Ba4HfZrPb2O12 (I4/mmm) by SevenNet-l3i5 (machine-learned potential) -> volume 16 Å³/atom